DFT results

## Nb2LaGe2 [I4/mmm], (116) face
DFT (PBEsol) results
surface energy: 1.8 J/m2

## Zn3K2SiAs4 [C222], (131) face
r2SCAN meta-GGA results
remark: may be polar
surface energy: 0.4 J/m2

## HfTiIr6 [P4/mmm], (113) surface
r2SCAN meta-GGA results
surface energy: 2.9 J/m2

## Zn4Cu4Sr3 [Immm], (100) face
r2SCAN meta-GGA results
surface energy: 0.8 J/m2

## Fe6VGe [R-3m], (0001) face
r2SCAN meta-GGA results
surface energy: 2.1 J/m2

## FeSc2Pa [Cmcm], (010) face, NM calculation
r2SCAN meta-GGA results
surface energy: 1.2 J/m2

## SnHgK2Se4 [I-42m], (110) face
r2SCAN meta-GGA results
remark: may be polar
surface energy: 0.7 J/m2

## Pr6N5 [C2/m], (021) surface
r2SCAN meta-GGA results
surface energy: 1.0 J/m2